According to DFT-PBE, a (010) slab of TaNbN2 (Imm2, No. 44) (d_slab = 7.2 Å) has an E_surf of 3.19 J/m2.
At the RPBE level, a (110) slab of CdO (F-43m, No. 216) (d_slab = 10.8 Å) (remark: doubtful: it includes the strain energy of another functional's geometry) shows an E_surf of 0.60 J/m2. As measured, CdO (Fm-3m) has a mean surface energy of 0.5 J/m² (rough surface enthalpy from heat of dissolution of powder, heat of solution calorimetry).
According to DFT-PBEsol, a (100) slab of Te8Se (C2, No. 5) (d_slab = 7.4 Å) has an E_surf of 0.20 J/m2.
At the DFT-PBE level, the (10-10) surface of Cu2Al3 (P-3m1) (3.6 Å film) shows an E_surf of 1.44 J/m2.
According to DFT-r2SCAN, a (010) slab of Ga3InN4 (Cm, No. 8) (d_slab = 8.3 Å) (remark: doubtful: it includes the strain energy of another functional's geometry) has an E_surf of 1.64 J/m2.
According to DFT-PBEsol, the (110) surface of zinc-blende HfC (F-43m) (5.3 Å film) has an E_surf of 2.17 J/m2. When HfC (phase not stated) is measured, the mean surface energy is 2.13 J/m² (1723 K, multiphase equilibrium).
According to PET-MAD-S 1.6 (machine-learned potential), the (001) surface of Ta2NbC3 (Immm) (9.4 Å film) has an E_surf of 3.59 J/m2.
At the DFT-r2SCAN level, a (11-20) slab of TiS (P-6m2, No. 187) (d_slab = 11.3 Å) (remark: doubtful: it includes the strain energy of another functional's geometry) shows an E_surf of 1.83 J/m2.
At the EAM (force field) level, a (110) slab of fcc Co (d_slab = 12.2 Å) shows an E_surf of 2.60 J/m2. Experimentally, Co (Fm-3m) has a mean surface energy of 1.95 J/m² (solid-vapour, near melting point).
At the SCAN level, a (010) slab of GeSi2N4 (P21/m, No. 11) (d_slab = 7.4 Å) (remark: doubtful: it includes the strain energy of another functional's geometry) shows an E_surf of 2.73 J/m2.
At the DFT-r2SCAN level, the (001) surface of Au (Fm-3m) (10.4 Å film) (remark: doubtful: it includes the strain energy of another functional's geometry) shows an E_surf of 1.05 J/m2. In the lab, Au (Fm-3m) shows a mean surface energy of 1.35 J/m² (solid-vapor).
According to DFT-PBE, a (001) slab of InI (Cmcm, No. 63) (d_slab = 7.0 Å) (remark: doubtful: it includes the strain energy of another functional's geometry) has an E_surf of 0.12 J/m2.
According to DFT-r2SCAN, a (010) slab of NiSi (Pmmn, No. 59) (d_slab = 13.1 Å) has an E_surf of 1.78 J/m2.
At the r2SCAN+D3(BJ)-ATM level, a (010) slab of AlAsN2O (Cc, No. 9) (d_slab = 8.7 Å) (remark: doubtful: it includes the strain energy of another functional's geometry) shows an E_surf of 1.74 J/m2.
According to DFT-PBE, the (110) surface of NaSi2N3 (Cmc21) (9.5 Å film) (remark: doubtful: it includes the strain energy of another functional's geometry) has an E_surf of 1.35 J/m2.
At the DFT-PBE level, a (111) slab of Al3Ag (Pm-3m, No. 221) (d_slab = 18.8 Å) shows an E_surf of 0.59 J/m2.
At the DFT-PBE level, a (010) slab of Ti2SiGe (C2/m, No. 12) (d_slab = 7.3 Å) shows an E_surf of 1.60 J/m2.
According to DFT-r2SCAN, the (11-20) surface of Mg2STe (P3m1) (8.6 Å film) (remark: doubtful: it includes the strain energy of another functional's geometry) has an E_surf of 0.36 J/m2.
According to r2SCAN+D3(BJ)-ATM, the (110) surface of rutile GeO2 (P42/mnm) (6.3 Å film) has an E_surf of 1.11 J/m2.
At the DFT-PBE level, the (11-20) surface of YAlN2 (P3m1) (3.5 Å film) (remark: doubtful: it includes the strain energy of another functional's geometry) shows an E_surf of 0.84 J/m2.
At the DFT-PBE level, a (110) slab of PbBi (P4/mmm, No. 123) (d_slab = 15.0 Å) shows an E_surf of 0.35 J/m2.
At the PET-OMat-S (machine-learned potential) level, a (001) slab of CoNiGeSi (P21/m, No. 11) (d_slab = 5.8 Å) shows an E_surf of 1.49 J/m2.
At the optB88-vdW level, a (100) slab of AgCuO (P4322, No. 95) (d_slab = 4.4 Å) shows an E_surf of 0.90 J/m2.
According to LAK, a (001) slab of CdSnO3 (C2/m, No. 12) (d_slab = 21.1 Å) (remark: doubtful: it includes the strain energy of another functional's geometry) has an E_surf of 1.12 J/m2.
According to DFT-PBEsol, a (11-20) slab of Ga2PSb (P3m1, No. 156) (d_slab = 4.1 Å) (remark: doubtful: it includes the strain energy of another functional's geometry) has an E_surf of 0.47 J/m2.
At the DFT-PBEsol level, a (001) slab of MnP-type IrSi (d_slab = 9.4 Å) shows an E_surf of 2.49 J/m2.
According to DFT-PBE, a (001) slab of ZrTiO4 (P2/c, No. 13) (d_slab = 7.7 Å) has an E_surf of 0.95 J/m2.
According to DFT-r2SCAN, a (11-20) slab of HfZrTiN3 (P3m1, No. 156) (d_slab = 6.3 Å) has an E_surf of 2.88 J/m2.
According to DFT-PBE, a (101) slab of KInTe2 (I4/mcm, No. 140) (d_slab = 8.5 Å) has an E_surf of 0.29 J/m2.
At the DFT-PBEsol level, a (11-20) slab of Al3BiAsSb (P3m1, No. 156) (d_slab = 8.6 Å) shows an E_surf of 0.54 J/m2.
According to RPBE, a (11-20) slab of InGa2PAs2 (P3m1, No. 156) (d_slab = 10.3 Å) (remark: doubtful: it includes the strain energy of another functional's geometry) has an E_surf of 0.36 J/m2.
At the DFT-r2SCAN level, the (100) surface of TiNiGe (Pnma) (9.2 Å film) (remark: doubtful: it includes the strain energy of another functional's geometry) shows an E_surf of 2.54 J/m2.